{"formula": "pristine Ru(0001)", "case": "reaction Ru(tmm)(CO)3 → C7H5O3Ru* + H* (by C-H scission; Ru(tmm)(CO)3 = tricarbonyl(trimethylenemethane)ruthenium) at a full inhibitor layer of benzenethiol (bound by PhSH → C6H5S* + ½ H2; 1.9 per nm²), 1.57 nm² cell, gas at 10 Pa", "xc": "transition-state theory on rev-vdW-DF2//r2SCAN+rVV10", "remark": "not checked against measurements; assumes that the H is carried off; the inhibitors move aside, over an unknown barrier; the top may be a constrained point on the way into the layer; with estimated vibrations", "log10 of the net rate per site in s⁻¹, ignoring competing reactions (150 °C)": -8.8, "log10 of the net rate per site in s⁻¹, ignoring competing reactions (250 °C)": -7.4, "log10 of the net rate per site in s⁻¹, ignoring competing reactions (350 °C)": -6.3}
{"formula": "pristine Cu(111)", "case": "reaction Ru(tmm)(CO)3 → Ru(tmm)(CO)2* + CO* (Ru(tmm)(CO)3 = tricarbonyl(trimethylenemethane)ruthenium) at a full inhibitor layer of 1-hexene (bound by BuCHCH2 → C6H11* + ½ H2; 2.7 per nm²), less one molecule per cell,, 1.48 nm² cell, gas at 10 Pa", "xc": "transition-state theory on rev-vdW-DF2//r2SCAN+rVV10", "remark": "not checked against measurements; an unconfirmed saddle; the inhibitors move aside, over an unknown barrier; the product can fall back, so it assumes a further step that takes 1 s; with estimated vibrations", "log10 of the net rate per site in s⁻¹, ignoring competing reactions (150 °C)": -1.3, "log10 of the net rate per site in s⁻¹, ignoring competing reactions (250 °C)": -3.0, "log10 of the net rate per site in s⁻¹, ignoring competing reactions (350 °C)": -4.6}
{"formula": "pristine cubic TaN(100), distorted", "case": "reaction HfCp(NMe2)3 → Hf(C5H5)(NMe2)2* + NMe2* (HfCp(NMe2)3 = (cyclopentadienyl)tris(dimethylamido)hafnium), 1.54 nm² cell, gas at 10 Pa", "xc": "transition-state theory on r2SCAN+rVV10", "remark": "this method missed its lab check on sticking probabilities; a structure isn't fully relaxed; includes a rearrangement of the surface; the ideal slab's distortion is peculiar to this cell", "log10 of the net rate per site in s⁻¹, ignoring competing reactions (150 °C)": 4.1, "log10 of the net rate per site in s⁻¹, ignoring competing reactions (250 °C)": 4.1, "log10 of the net rate per site in s⁻¹, ignoring competing reactions (350 °C)": 3.9, "log10 of the net rate per site in s⁻¹, ignoring competing reactions (450 °C)": 3.7}
{"formula": "pristine W(110)", "case": "reaction LaCp3 → C15H14La* + H* (by C-H scission; LaCp3 = tris(cyclopentadienyl)lanthanum) at a full inhibitor layer of butanethiol (bound by BuSH → C4H9S* + ½ H2; 6.1 per nm²), less one molecule per cell,, 1.48 nm² cell, gas at 10 Pa", "xc": "transition-state theory on rev-vdW-DF2//r2SCAN+rVV10", "remark": "not checked against measurements; from a constrained structure, not a true saddle; the final products' energy is unknown; the inhibitors move aside, over an unknown barrier; the reference layer relaxed to a lower form; the top may be a constrained point on the way into the layer; with estimated vibrations", "log10 of the net rate per site in s⁻¹, ignoring competing reactions (150 °C)": -44.0, "log10 of the net rate per site in s⁻¹, ignoring competing reactions (250 °C)": -36.1, "log10 of the net rate per site in s⁻¹, ignoring competing reactions (350 °C)": -30.7}
{"formula": "amorphous HfO2 with 6.7 OH per 100 Å² of surface", "case": "reaction O-H* + HfCp(NMe2)3 → O-Hf(C5H5)(NMe2)2* + HNMe2 (HfCp(NMe2)3 = (cyclopentadienyl)tris(dimethylamido)hafnium) at a full inhibitor layer of benzotriazole (bound by benzotriazole + OH* → C6H4N3* + H2O; 4.2 per nm²), 1.19 nm² cell, gas at 10 Pa", "xc": "transition-state theory on r2SCAN+rVV10", "remark": "not checked against measurements; a surface atom is drawn up, over an unknown barrier; from a constrained structure, not a true saddle; one patch of a glass that a learned potential made; the final products' energy is unknown; with estimated vibrations", "log10 of the net rate per site in s⁻¹, ignoring competing reactions (150 °C)": -49.9, "log10 of the net rate per site in s⁻¹, ignoring competing reactions (250 °C)": -41.8, "log10 of the net rate per site in s⁻¹, ignoring competing reactions (350 °C)": -36.2}
{"formula": "methylated amorphous SiO2 (a model of SiOCH), with 2.8 Si-CH3 and 1.4 OH per nm²", "case": "reaction O-H* + Si(nBu)(OH)3 → O-Si(nBu)(OH)2* + H2O (Si(nBu)(OH)3 = butyltrihydroxysilane), 1.45 nm² cell, gas at 10 Pa", "xc": "transition-state theory on HSE06-D3(BJ)//r2SCAN+rVV10", "remark": "r2SCAN+rVV10 missed its lab check on sticking probabilities; one patch of a glass that a learned potential made; the slab may have a lower form", "log10 of the net rate per site in s⁻¹, ignoring competing reactions (150 °C)": -7.8, "log10 of the net rate per site in s⁻¹, ignoring competing reactions (250 °C)": -7.1, "log10 of the net rate per site in s⁻¹, ignoring competing reactions (350 °C)": -6.6, "log10 of the net rate per site in s⁻¹, ignoring competing reactions (450 °C)": -6.2}
{"formula": "pristine Mo(110)", "case": "reaction CoCp2 → Co(C5H5)* + C5H5* (CoCp2 = bis(cyclopentadienyl)cobalt), 1.12 nm² cell, gas at 10 Pa", "xc": "transition-state theory on r2SCAN+rVV10", "remark": "this method missed its lab check on sticking probabilities; crowded by its periodic images; from a constrained structure, not a true saddle; the adsorbed molecule has a nearly broken bond; with estimated vibrations", "log10 of the net rate per site in s⁻¹, ignoring competing reactions (150 °C)": -4.9, "log10 of the net rate per site in s⁻¹, ignoring competing reactions (250 °C)": -1.5, "log10 of the net rate per site in s⁻¹, ignoring competing reactions (350 °C)": 0.9, "log10 of the net rate per site in s⁻¹, ignoring competing reactions (450 °C)": 2.6}
{"formula": "pristine (100) surface of TiN", "case": "reaction [C3H3N2]* + Ru(EtCp)2 → EtCp* + [C3H3N2]Ru(EtCp)* (Ru(EtCp)2 = bis(ethylcyclopentadienyl)ruthenium) at a full inhibitor layer of imidazole (bound by imidazole → C3H3N2* + ½ H2; 3.9 per nm²), 1.78 nm² cell, gas at 10 Pa", "xc": "transition-state theory on rev-vdW-DF2//r2SCAN+rVV10", "remark": "not checked against measurements; from a constrained structure, not a true saddle; other bonds change too; the product can fall back, so it assumes a further step that takes 1 s; with estimated vibrations", "log10 of the net rate per site in s⁻¹, ignoring competing reactions (150 °C)": -11.5, "log10 of the net rate per site in s⁻¹, ignoring competing reactions (250 °C)": -10.6, "log10 of the net rate per site in s⁻¹, ignoring competing reactions (350 °C)": -11.1}